First-principles data

surface reaction MoF₆* + SiI₃* → MoF₅* + SiFI₃* on the mixed Mo/Si-terminated (110) surface of tetragonal MoSi₂ by rev-vdW-DF2 (remark: this method puts whole depositions too far uphill) → reaction energy for separately adsorbed reactants and products -2.09 eV
OH/H-terminated AlN(101̄0) (one OH on each surface Al, one H on each surface N), band of the antisymmetric C-H stretch of CH3 bonded to N (the lower in wavenumber of 2 such; 5 modes per cell) at the reacting site after the step O-H* + Hf(NMe2)4 → O-Hf(NMe2)3* + HNMe2, computational cell 0.9 nm² in area by r2SCAN+rVV10 (remark: noisy force constants; the product may have lower forms) → lowest harmonic frequency in the band 2921 cm-1, highest harmonic frequency in the band 2966 cm-1, ν̃_harm (E ⊥ surface) 2950 cm-1, harmonic wavenumber for an electric field parallel to the surface 2937 cm-1
hafnon (hafnium silicate), copper at the hafnium position (Cu_Hf), charge +1, spin 2, about C1 symmetry, nucleus: O with 1 Si at 1.64 Å, 1 Cu at 1.93 Å and 1 Hf at 2.16 Å, 1.93 Å from the atom with the most spin by PBEsol on HSE06 geometries (remark: a lower, rearranged state exists) → ¹⁷O isotropic hyperfine coupling constant -10.7 MHz, anisotropic ¹⁷O hyperfine coupling constant b (A∥ = a + 2b) -11.2 MHz, ¹⁷O nuclear quadrupole coupling e²Qq/h 5.62 MHz, spin-up minus spin-down electron count in the atom's Voronoi cell 0.269 electrons
O interstitial in low-density amorphous InGaZnO₄ (5.53 g/cm³), at a site where it rests at charge 0 as a peroxide ion, with O bonded to Zn at 1.89 Å, In at 2.10 Å, and O bonded to Ga at 1.88 Å, Zn at 2.13 Å by r2SCAN meta-GGA (remark: a learned potential made the glass; not checked against measurements, and a related check on crystals missed; a single hole may be bound too weakly; one site in one model; the holes would rather be in the valence band) → effective two-electron correlation energy (U_eff) 0.78 eV
acetic acid adsorbed on GaAs(110), with one OH on each top Ga and one H on each top As, adsorbed as the whole molecule, 0.74 per square nanometre by r2SCAN+rVV10 (remark: the surface is metastable, as it has a lower form) → surface distortion energy 0.17 eV, E(adsorbate in adsorbed geometry) − E(relaxed free adsorbate) 0.11 eV, interaction term of the adsorption energy, with adsorbate and surface in their deformed geometries -1.24 eV, nonlocal correlation contribution to the adsorption energy (dispersion) -0.23 eV
amorphous In-Ga oxide (In:Ga = 2:1), O atom (neighbours In at 2.09 Å (which has 6 O), In at 2.19 Å (6 O), In at 2.20 Å (6 O), In at 2.30 Å (5 O); 2.88 Å from the defect) at an O vacancy (charge +2; the missing O was bonded to 4 In; nearest metals In at 1.8 Å, In at 2.3 Å, In at 2.5 Å, In at 2.8 Å and Ga at 3.5 Å) by HSE06 on r2SCAN geometries (remark: such values missed their lab check; a learned potential made the glass; includes a lasting rearrangement of the glass) → C_Q(¹⁷O) -2.55 MHz, EFG tensor asymmetry 0.71
free-standing (001) slab of polar orthorhombic (Pca21) HfO₂ with 6 cation layers, polar axis c, 1×2 cell, with 2 × (OH⁻ added on the positive face and H⁺ added on the negative face), doped with 2 N for O and 1 O vacancy per 52 Å² cell, dopants in the outermost cation layer at the polarization's positive face by PBEsol on r2SCAN+rVV10 geometries (remark: the same calculation in r2SCAN+rVV10 missed its lab check; includes a lasting rearrangement of the host; the doped film is only metastable with the dopants in the middle; includes a rearrangement of a face with the dopants in the middle) → segregation energy relative to dopants at the film center (negative when segregation is favored) -0.684 eV per N
adsorbate-free Ir(111) surface, ordered monolayer of the thiol C10H5F17S (R-SH → RS* + ½ H2, R = 1H,1H,2H,2H-perfluorodecyl), Γ = 3.14 molecules nm⁻², 2/cell by rev-vdW-DF2 (remark: this kind of calculation missed its lab check) → SAM thickness (uncoated surface's top atom to molecules' top atom, H atoms excluded) 13.1 Å
reaction of BCl(NH₂)₂ with NH₃ to form B(NH₂)₃ and HCl in the gas phase by r2SCAN-D4//ωB97X-D3(BJ) (remark: the same calculation in ωB97M-V missed its lab check on activation energies) → enthalpy of the singlet transition state relative to the separated reactants at 298 K 35.2 kJ/mol
amorphous InGaO_x (In/Ga = 1/2), O atom (neighbours Ga at 1.96 Å (which has 6 O), Ga at 1.98 Å (5 O), In at 2.18 Å (6 O), In at 2.26 Å (5 O)), no defects, quench #1, broadening = 1 eV, energy calibrated to expt. ZnO peak by r2SCAN with a full core hole (remark: such values missed their lab check; a learned potential made the glass) → oxygen K-edge XAS onset (0.25 Mb cross-section threshold) 532.47 eV, center of gravity of the O K-edge absorption from 528 to 548 eV 538.77 eV, position of the 1st of 2 absorption peaks at the O K edge 533.9 eV, O K-edge photoabsorption peak location (no. 2 of 2) 540.1 eV
amorphous indium gallium zinc oxide with an atomic ratio of In:Ga:Zn = 4:2:3, O atom (bonded to 1 In, 1 Ga and 1 Zn; 3.18 Å from the defect) at an O vacancy (charge 0; the missing O was bonded to 1 In, 1 Ga and 1 Zn; nearest metals Ga at 1.7 Å, Zn at 1.9 Å, In at 2.4 Å, Zn at 3.0 Å and Zn at 3.5 Å) by LAK on r2SCAN geometries (remark: such values missed their lab check; a learned potential made the glass) → C_Q(¹⁷O) 4.52 MHz
Br/Rh(111) with 1.3 Br atoms nm⁻² adsorbed on the originally clean surface, reaction 1/2 Br2(g) → Br(surface), periodic surface cell, 0.75 nm² in area by rev-vdW-DF2//r2SCAN+rVV10 (remark: r2SCAN+rVV10 missed its lab check; its electronic state is in doubt; r2SCAN+rVV10's magnetism here may be an artefact) → mean reaction energy between zero coverage and this coverage -2.15 eV